stoiberite (Cu5V2O10) / r2SCAN+U (remark: with a line 90% as strong at 788 cm⁻¹) / strongest IR peak wavenumber 970 cm⁻¹
CaIr2O6 [P-31m, trigonal] / DFT-r2SCAN (remark: with a line 81% as strong at 537 cm⁻¹) / strongest IR peak wavenumber 584 cm⁻¹
Li4Mn3Ti2O10 [P-1, triclinic] / r2SCAN+U (remark: with a line 81% as strong at 350 cm⁻¹) / strongest IR peak wavenumber 464 cm⁻¹